{"formula": "alpha-WB", "case": "+0.8% equibiaxial strain in (001)", "xc": "r2SCAN", "strain normal to the (001) plane [%]": -0.612}
{"formula": "tetragonal Mo2N", "case": "+2% equibiaxial strain in (001)", "xc": "r2SCAN", "strain normal to the (001) plane [%]": -1.971}
{"formula": "ordered PbZr0.5Ti0.5O3", "sg": "#38", "case": "-1.5% equibiaxial strain in (001)", "xc": "PBE", "strain normal to the (001) plane [%]": 5.462}
{"formula": "SrZrPd4Ga4", "sg": "#99", "case": "-3% equibiaxial strain in (001)", "xc": "PBE", "strain normal to the (001) plane [%]": 4.142}
{"formula": "tetragonal WSi2", "case": "-1.6% equibiaxial strain in (001)", "xc": "PBE", "strain normal to the (001) plane [%]": 0.609}
{"formula": "MgSn5O6", "sg": "P4mm", "case": "-1.2% biaxial strain in the (001) plane", "xc": "PBE+D3(BJ)", "strain normal to the (001) plane [%]": 1.192}
{"formula": "B11 TiAg", "sg": "#129", "case": "-0.75% equibiaxial strain in (001)", "xc": "PBE", "strain normal to the (001) plane [%]": 0.844}
{"formula": "ordered NaMnAs0.5Sb0.5", "sg": "#99", "case": "-2.25% equibiaxial strain in (001)", "xc": "PBEsol", "strain normal to the (001) plane [%]": 1.734}
{"formula": "ordered CsCl0.5Br0.5", "sg": "#123", "case": "+3% equibiaxial strain in (001)", "xc": "PBEsol", "strain normal to the (001) plane [%]": -1.260}
{"formula": "Mn3Ni9Ga4", "sg": "#123", "case": "-0.8% equibiaxial strain in (001)", "xc": "PBE", "strain normal to the (001) plane [%]": 1.149}
{"formula": "Ru4RhCoAl6", "sg": "#99", "case": "+1.5% equibiaxial strain in (001)", "xc": "PBEsol", "strain normal to the (001) plane [%]": -1.133}
{"formula": "Co4Hf4Ge7", "sg": "#139", "case": "-0.5% equibiaxial strain in (001)", "xc": "PBE", "strain normal to the (001) plane [%]": 0.269}